Task: estimate the HSE06 hybrid DFT result for V_O–N complex near the a-HfO2/a-In2O3 interface (1.3 Å into the amorphous In2O3 from interface 1) (remark: one site in one model).
Answer: integrated spin density in charge state -1 0.00 μ_B, d_min of the N atom (bond to In, q = -1) 2.066 Å and net atomic charge on the N atom from IAO population analysis, charge state -1 -0.95 e

Q: What does HSE06 hybrid DFT give for oxygen vacancy near the a-Al2O3/a-InGaZn4O7 interface (0.4 Å into the amorphous Al2O3 from interface 2, at a site bonded to 2 Al + 1 In) (remark: one site in one model)?
A: The integrated spin density in charge state +2 is 0.00 μ_B and the d(Al–Al), shortest across the vacancy in the +2 charge state is 4.57 Å.

Task: estimate the HSE06 hybrid DFT result for CO at an selenium site in freestanding monolayer 2H-MoSe2 (remark: the spin is unsure; such sites, shapes and spins missed their lab check).
Answer: total spin magnetization for charge state 0 2 μ_B

Task: estimate the HSE06 hybrid DFT result for Te-substitutional Cl in freestanding ML GaTe (remark: such sites, shapes and spins missed their lab check).
Answer: total spin magnetization for charge state -1 0.0 μ_B, d_min(Cl–Ga) in charge state -1 2.26 Å and net atomic charge of Cl from Bader analysis, charge state -1 -0.68 e

Q: What does HSE06 hybrid DFT give for a Ga dangling bond (backed by two As and one O) with added OH near the interface of Al2O3 on cation-terminated In0.5Ga0.5As(001) (0.4 Å into the In0.5Ga0.5As from interface 1, the upper cation-terminated (001) face of In0.5Ga0.5As against Al2O3) (remark: one site in one model)?
A: The integrated spin density in charge state 0 is 0.00 μ_B.

Task: estimate the HSE06 hybrid DFT result for an Ga3≡N• dangling bond near the SiO2/GaN(1-100) interface (0.9 Å into the GaN from interface 2) (remark: one site in one model).
Answer: integrated spin density in charge state -1 0.00 μ_B, d_min of the N atom (bond to Ga, q = -1) 1.846 Å and net atomic charge on the N atom from IAO population analysis, charge state -1 -0.92 e

Q: What does HSE06 hybrid DFT give for missing O atom near the interface of a Si2N2O film on Si(001) (0.1 Å into the Si from interface 2, at a site bonded to 2 Si) (remark: one site in one model)?
A: The integrated spin density in charge state 0 is 0.00 μ_B and the d(Si–Si), shortest across the vacancy in the 0 charge state is 2.47 Å.

Q: What does r2SCAN meta-GGA give for Ag dissolved interstitially in a-Si:H with 10% H (charge 0, mean over cells) (remark: a learned potential made the glass; charge or spin leaves the guest in some cells)?
A: The net spin moment at the start of migration is 1 μ_B, the NN distance of Ag (initial state, IS, of the migration path) is 2.32 Å and the initial-state strain energy of the glass matrix for migration is 0.47 eV.

Task: estimate the HSE06 hybrid DFT result for V_Se in free-standing monolayer GaSe (remark: such sites, shapes and spins missed their lab check).
Answer: total spin magnetization for charge state +2 0.0 μ_B, total spin magnetization for charge state +1 1 μ_B, total spin magnetization for charge state 0 0.0 μ_B, total spin magnetization for charge state -1 1 μ_B and total spin magnetization for charge state -2 0.0 μ_B

Q: What does HSE06 hybrid DFT give for an O3≡Si• dangling bond near the SiO2/Si0.75Ge0.25(110) interface, with the Si0.75Ge0.25 pseudomorphically strained to Si (4.3 Å into the amorphous SiO2 from interface 2) (remark: one site in one model)?
A: The integrated spin density in charge state 0 is 1 μ_B, the d_min of the Si atom (bond to O, q = 0) is 1.603 Å, the net atomic charge on the Si atom from IAO population analysis, charge state 0 is 1.41 e and the peak single-atom spin from Hirshfeld population analysis, on Si, in the 0 charge state is 0.69 μ_B.

Q: What does HSE06 hybrid DFT give for V_GaH_2 near the interface of amorphous Al2O3 on amorphous InGa3Zn2O8 (2.2 Å into the amorphous InGa3Zn2O8 from interface 1) (remark: one site in one model)?
A: The integrated spin density in charge state +3 is 2 μ_B and the peak single-atom spin from Hirshfeld population analysis, on O, in the +3 charge state is 0.96 μ_B.

Q: What does HSE06 hybrid DFT give for selenium ad-atom on a free-standing InSe sheet one layer thick (remark: the same atoms are lower as another defect; such sites, shapes and spins missed their lab check)?
A: The total spin magnetization for charge state +2 is 0.0 μ_B, the total spin magnetization for charge state +1 is 1 μ_B, the total spin magnetization for charge state 0 is 0.0 μ_B and the total spin magnetization for charge state -1 is 1 μ_B.

Task: estimate the HSE06 hybrid DFT result for interstitial oxygen near the interface between amorphous HfO2 and the underlying amorphous InGaZn4O7 (1.9 Å into the amorphous HfO2 from interface 1, bonded to 2 Hf + 1 O at charge +2, bonded to 4 Hf at charge -2) (remark: one site in one model).
Answer: integrated spin density in charge state +2 0.00 μ_B, minimum bond length at the O atom (O–O bond), charge state +2 1.448 Å and net atomic charge on the O atom from IAO population analysis, charge state +2 -0.44 e

Q: What does HSE06 hybrid DFT give for a nearest-neighbor Cl_S–Cl_S pair on opposite sides of a free-standing 2H-MoS2 monolayer (remark: the spin is unsure; may be a broken-symmetry spin state; such sites, shapes and spins missed their lab check)?
A: The total spin magnetization for charge state -1 is 1 μ_B.

Task: estimate the HSE06 hybrid DFT result for chlorine atom replacing sulfur in a free-standing 1T-SnS2 monolayer (remark: such sites, shapes and spins missed their lab check).
Answer: total spin magnetization for charge state +1 0.0 μ_B, d_min(Cl–Sn) in charge state +1 2.76 Å, net atomic charge of Cl from Bader analysis, charge state +1 -0.64 e, total spin magnetization for charge state -1 0.0 μ_B, d_min(Cl–Sn) in charge state -1 2.70 Å and net atomic charge of Cl from Bader analysis, charge state -1 -0.65 e

Task: estimate the RPBE-D3(0) on r2SCAN+rVV10 geometries result for free-standing monolayer h-BN with a single N vacancy (in a periodic sheet of 71 atoms).
Answer: total magnetic moment 1 μ_B

Q: What does HSE06 hybrid DFT give for an O vacancy with added N near the interface of amorphous Al2O3 on bixbyite In2O3(001) (5.2 Å into the amorphous Al2O3 from interface 1) (remark: one site in one model; the passivant doesn't stay bonded at the defect)?
A: The integrated spin density in charge state +4 is 1 μ_B, the d_min of the N atom (bond to O, q = +4) is 1.141 Å, the net atomic charge on the N atom from IAO population analysis, charge state +4 is 0.18 e and the peak single-atom spin from Hirshfeld population analysis, on N, in the +4 charge state is 0.56 μ_B.

Task: estimate the HSE06 hybrid DFT result for oxygen vacancy near the a-Al2O3/a-InGaZnO4 interface (2.0 Å into the amorphous Al2O3 from interface 2, at a site bonded to 2 Al) (remark: one site in one model).
Answer: integrated spin density in charge state 0 0.00 μ_B and d(Al–Al), shortest across the vacancy in the 0 charge state 2.81 Å

Q: What does HSE06 hybrid DFT give for a single B atom adsorbed on a suspended 2H-WS2 monolayer (remark: the same atoms are lower as another defect; such sites, shapes and spins missed their lab check)?
A: The total spin magnetization for charge state +2 is 1 μ_B, the d_min(B–S) in charge state +2 is 1.87 Å, the h_B above the outer atomic plane (q = +2) is 0.51 Å, the net atomic charge of B from Bader analysis, charge state +2 is 1.15 e, the total spin magnetization for charge state +1 is 0.0 μ_B and the d_min(B–S) in charge state +1 is 1.86 Å.

Task: estimate the HSE06 hybrid DFT result for a vacancy on an outer site of S in free-standing monolayer TiS3 (remark: such sites, shapes and spins missed their lab check).
Answer: total spin magnetization for charge state 0 0.0 μ_B

Task: estimate the HSE06 hybrid DFT result for missing O atom near the interface of a Si4O5N2 film on Si(001) (4.3 Å into the amorphous Si4O5N2 from interface 1, at a site bonded to 2 Si) (remark: one site in one model).
Answer: integrated spin density in charge state +2 0.00 μ_B and d(Si–Si), shortest across the vacancy in the +2 charge state 4.57 Å

Q: What does HSE06 hybrid DFT give for a Ga vacancy with added 2 H near the interface of amorphous SiO2 on amorphous InGaZnO4 (2.6 Å into the amorphous InGaZnO4 from interface 1) (remark: one site in one model)?
A: The integrated spin density in charge state +4 is 1 μ_B and the peak single-atom spin from Hirshfeld population analysis, on O, in the +4 charge state is 0.41 μ_B.

Task: estimate the HSE06 hybrid DFT result for oxygen vacancy near the a-Al2O3/a-SiO2 interface (3.7 Å into the amorphous Al2O3 from interface 1, at a site bonded to 3 Al) (remark: one site in one model).
Answer: integrated spin density in charge state +2 0.00 μ_B and d(Al–Al), shortest across the vacancy in the +2 charge state 3.29 Å

Q: What does HSE06 hybrid DFT give for an O vacancy near the interface of SiO2 on 4H-SiC(1-100) (5.5 Å into the amorphous SiO2 from interface 2, at a site bonded to 2 Si) (remark: one site in one model)?
A: The integrated spin density in charge state +1 is 1 μ_B, the d(Si–Si), shortest across the vacancy in the +1 charge state is 3.96 Å and the peak single-atom spin from Hirshfeld population analysis, on Si, in the +1 charge state is 0.61 μ_B.